DFT results

surface reaction CH2(ads) + O(ads) → CH(ads) + OH(ads) on Rh(100) by harmonic transition-state theory on RPBE//rev-vdW-DF2 => log10 of the forward rate coefficient in s⁻¹ per surface site at 200 °C, for unit coverages of the reactants 4.9, log10 of the forward rate coefficient in s⁻¹ per surface site at 300 °C, for unit coverages of the reactants 6.2, log10 of the forward rate coefficient in s⁻¹ per surface site at 400 °C, for unit coverages of the reactants 7.1, log10 of the reverse rate constant in s⁻¹ at 300 °C, per site at unit coverages -0.8
the reaction CHC(O)O* → CC(O)O* + H* on Ir(100) by harmonic transition-state theory on RPBE//rev-vdW-DF2 => 200 °C forward rate constant, log10(k/s⁻¹) 3.2, 300 °C forward rate constant, log10(k/s⁻¹) 5.0, 400 °C forward rate constant, log10(k/s⁻¹) 6.3, log10 of the reverse rate constant in s⁻¹ at 300 °C, per site at unit coverages 4.5